| Formula | System | Functional | Remark | log10 of the uptake rate ratio of W(110) to Si3N4 at 150 °C | log10 of the uptake rate ratio of W(110) to Si3N4 at 250 °C |
|---|---|---|---|---|---|
| bare W(110) versus amorphous Si3N4 with surface densities of 4.3 nm⁻² NH2 and 4.3 nm⁻² NH | initial uptake of bis(cyclopentadienyl)dimethylhafnium after the inhibitor 3-hexyne (100 Pa; a layer with a one-molecule gap in each cell wherever it stays), precursor partial pressure 10 Pa | transition-state theory on optB88-vdW//r²SCAN+rVV10 (no better than guessing on published processes) | r2SCAN+rVV10 missed its lab check on sticking probabilities; first steps on ideal surfaces, not a film's selectivity; one patch of a glass that a learned potential made; the slab has a lower form; this approach missed its lab check on selectivity; uptake on W(110) is rough | -26.5 | -21.6 |